protolytic elimination of HF from Ta(NH2)2F3 + NH3 to form Ta(NH2)3F2 in the gas phase by PBE0-D3(BJ)//ωB97X-D3(BJ) (remark: the same calculation in ωB97M-V missed its lab check on activation energies; the saddle lies below the separated products) -> 298 K activation enthalpy for the singlet channel measured from the separated-reactant asymptote 48.8 kJ/mol
the gas-phase ligand exchange SiH2(OCH3)2 + AlH3 → SiH3OCH3 + AlH2(CH3O) by r2SCAN-D4//ωB97X-D3(BJ) (remark: not checked against measurements; the saddle lies below the separated products) -> 298 K activation enthalpy for the singlet channel measured from the separated-reactant asymptote -61.9 kJ/mol
protolytic elimination of HCl from VOCl3 + H2O2 to form VO(OOH)Cl2 in the gas phase by r2SCAN-D4//ωB97X-D3(BJ) (remark: the same calculation in ωB97M-V missed its lab check on activation energies) -> 298 K activation enthalpy for the singlet channel measured from the separated-reactant asymptote 22.4 kJ/mol
addition reaction RuOF4 + HF → Ru(OH)F5 in the gas phase by PBE0-D3(BJ)//ωB97X-D3(BJ) (remark: not checked against measurements; spin-contaminated) -> Δ‡H at 298 K (triplet PES, referenced to separated reactants) 106.2 kJ/mol